Simulation summary

With GGA-PBEsol, we obtain for the monoclinic Ti5Sn2 (001) surface (C2/m) a surface energy σ of 1.82 J m⁻².

Calculations on the (221) surface of Nb6RhPd (Pm-3) with r²SCAN yield a surface energy σ of 2.61 J m⁻².

With r²SCAN, we obtain for the hexagonal HfMn6Ge6 (10-11) surface (P6/mmm) a surface energy σ of 1.46 J m⁻².

With r2SCAN+rVV10, we obtain for the tetragonal PbLa2Se4 (100) surface (I-42d) (remark: may be polar) a surface energy σ of 0.80 J m⁻².

Calculations on the tetragonal Sc2NiIn8 (001) surface (P4/mmm) (NM calculation) with r²SCAN yield a surface energy σ of 0.77 J m⁻².

Calculations on the orthorhombic V12CrSi3 (103) surface (Pmmm) with r²SCAN yield a surface energy σ of 2.74 J m⁻².

Calculations on the orthorhombic ScHfGe4 (001) surface (Amm2) with r²SCAN yield a surface energy σ of 1.43 J m⁻².

Calculations on the (11-22) surface of Ta3N (P6322) with r²SCAN yield a surface energy σ of 2.73 J m⁻².

Calculations on the orthorhombic Cu13Al3 (122) surface (Amm2) with r²SCAN yield a surface energy σ of 1.65 J m⁻².

With r2SCAN+rVV10, we obtain for the orthorhombic ZrSn2 (111) surface (Fddd) a surface energy σ of 1.30 J m⁻².

With r²SCAN, we obtain for the cubic Y2ZnO4 (100) surface (Fd-3m) a surface energy σ of 0.87 J m⁻².

With r²SCAN, we obtain for the tetragonal NbBO4 (101) surface (I4_1/amd) a surface energy σ of 0.90 J m⁻².

With r²SCAN, we obtain for the orthorhombic LiBa3Zr5Ta3O21 (110) surface (Cmc2_1) a surface energy σ of 1.13 J m⁻².

With r²SCAN, we obtain for the monoclinic NbW2Mo8 (40-3) surface (C2/m) a surface energy σ of 3.08 J m⁻².

With r²SCAN, we obtain for the cubic HfZrFe4 (331) surface (F-43m) a surface energy σ of 2.62 J m⁻².

With r²SCAN, we obtain for the hcp Hf (10-12) surface (P6_3/mmc) a surface energy σ of 2.13 J m⁻².